DFT results

With r²SCAN, we obtain for a pair made of a manganese-on-gallium substitution and a nitrogen-site vacancy in wurtzite gallium mononitride [P6$_3$mc] (net spin 5 μB at charge 0 and 4 μB at charge -1) (remark: such energies were too low in their lab check) a vertical optical ionization energy, electron to the conduction band, initial charge state -1 of 0.73 eV and a vertical photoluminescence energy for hole capture at charge -1 of 1.63 eV.

Calculations on C_O accompanied by added H near the interface of an a-SiO$_2$ layer on a-InGaZnO$_4$ (model #2) (1.9 Å into the amorphous InGaZnO4 from interface 1) with HSE (remark: one site in one model; its depth differs with its charge; this method missed its lab check) yield an isotropic hyperfine constant a$_{iso}$ for C-13 on the atom carrying the most spin, charge state 0 of 41.8 MHz.

With optB88-vdW on rev-vdW-DF2 geometries, we obtain for an ordered monolayer of the sulfonic acid C18H38O3S (R-SO3H → RSO3* + H*, R = octadecyl, H* on a surface anion) on uncoated AlN(10-10) substrate (4.32 molecules per nm², 2 per cell) (remark: this kind of calculation missed its lab check; such changes were mostly too negative) a work function change upon coating (vacuum level shift, no band bending) of -0.73 eV.

With HSE06 on r²SCAN geometries, we obtain for one excess Au atom in organosilicate low-k dielectric (SiCOH) with 1/4 of bridges as CH$_2$ (charge +1, Fermi level at mid-gap, mean over cells' lowest sites) (remark: not checked against measurements; the glass is a bond-switching model) a solution energy (atomic Au reference) of 0.38 eV.